DFT results

Crystal & Symmetry & Theory & Result \\
\hline
Na2NiRh2S6 & C2/m & DFT-r2SCAN & Ni 3d orbital occupancy per atom 8.4; DOS-weighted average of E − E$_{VBM}$ over occupied Ni 3d states -2.66 eV; Rh 4d orbital occupancy per atom 7.8; DOS-weighted average of E − E$_{VBM}$ over occupied Rh 4d states -2.35 eV; S 3p orbital occupancy per atom 4.6; DOS-weighted average of E − E$_{VBM}$ over occupied S 3p states -3.12 eV \\
ZrTaAl$_2$ & Pnma, No. 62 & DFT-r2SCAN & ΔH$_f$ -0.4 eV/atom \\
Na$_3$Rh$_3$PuS$_8$ & R-3m, No. 166 & DFT-r2SCAN & volume per atom 19 Å³/atom \\
Sr$_6$P$_3$O$_2$ & I4/mmm, No. 139 & r2SCAN+rVV10 & reflectivity at 450 nm 20 %; reflectivity at 550 nm 15 %; reflectivity at 633 nm 13 %; reflectivity at 650 nm 13 % \\